Computed values

Cu2TlCsCl4 (space group I222), (010) slab, 4.0 Å slab by vdW-DF2 (remark: doubtful: it includes the strain energy of another functional's geometry) => surface formation energy 0.18 J/m2
AlB2PAs2 (space group Imm2), (100) surface, 5.3 Å film by HSE06 hybrid DFT => ionization potential 5.74 eV
ilmenite-type NbLiO3, Sn(Li) center, 1-in-8 replacement by AM05 (remark: doubtful: it includes the strain energy of another functional's geometry) => substitutional energy 3.73 eV
MgCoCrS4 (space group Imma), P substituting for S (next to 2 Co, 1 Cr and 1 Mg), 1 in 16 by PBEsol+U (remark: doubtful: the moment doesn't fit the electron count, so bands are partly filled on this k-mesh) => net spin magnetic moment per cell 12.33 Bohr magnetons, largest on-site spin moment 3.219 Bohr magnetons
Al5W (space group P6_322), Nb(W) center, 1-in-6 replacement by PET-OMat-S (machine-learned potential) => substitutional energy -0.47 eV
Zn3Sr2O5, (010)-oriented film, ca. 8 Å thick, in the ordered crystal's own setting by DFT-LDA => calculated electronic band gap 1.49 eV
monoclinic TaTe2 (space group C2/m), I(Te) center (site 2 of 3), 1-in-18 replacement by r²SCAN+D3(BJ) (remark: doubtful: the cells may differ in a second way, such as a distortion that only some of them made, so their differences needn't come from the stated change) => cell parameter a 15.12 Å, lattice constant b 3.667 Å, c lattice constant 9.457 Å, ΔV/V (per-atom volumes) 1.921 %
Sc3C (space group R-3m), (11-20) slab, 9.8 Å slab by HSE06 hybrid DFT (remark: doubtful: it includes the strain energy of another functional's geometry) => surface formation energy 1.53 J/m2
KCs5H4F2 (space group C2/m) by PET-MAD-S 1.6 (machine-learned potential) => Voigt–Reuss–Hill shear modulus 8.48 GPa, VRH Young's modulus 20.86 GPa, frequency of the highest optical mode at Γ in the computed cell 693.6 cm-1, mixing energy relative to K3H2F and Cs3H2F in the Immm structure 11.29 meV/atom, isotropic Poisson ratio (VRH) 0.230, speed of sound (longitudinal, polycrystalline) 2.587 km/s
InAuMg2 (space group P4/mmm), Cu(Mg) center, 1-in-16 replacement by DFT (PBEsol) => substitutional energy 0.97 eV
Nb2FeBa3O9 (space group P-3m1), Hf(Nb) center, 1-in-6 replacement by r2SCAN meta-GGA => spin polarisation in the vicinity of the Fermi level -99.98 %, net spin magnetic moment per cell 13 Bohr magnetons, largest on-site spin moment 3.766 Bohr magnetons
AuIn2 (space group Fm-3m), Cr substituting for Au, 1 in 8 by DFT-LDA => density of states within about 0.4 eV of the Fermi energy 0.390 states/eV per atom, spin polarisation in the vicinity of the Fermi level -5.68 %, net spin magnetic moment per cell 3.736 Bohr magnetons, largest on-site spin moment 3.014 Bohr magnetons